* a-In–Ga–Zn–O with cation ratio In:Ga:Zn = 1:3:2, Ga atom (bonded to 4 O; 3.27 Å from the defect) at an O vacancy (charge 0; the missing O was bonded to 2 In and 1 Ga; nearest metals In at 1.6 Å, Ga at 1.9 Å, In at 2.0 Å, Ga at 3.2 Å and Ga at 3.2 Å): LAK on r2SCAN geometries (remark: such values missed their lab check; a learned potential made the glass) gallium-71 quadrupolar coupling C_Q 20.8 MHz